Computed values

WRuN [P4/nmm], (100) surface, 5.7 Å film
functional: GGA-PBE
mean distance to the nearest neighbour: 2.216 Å
distance between the film's outermost nuclei: 5.223 Å
shortest distance between two atoms: 1.995 Å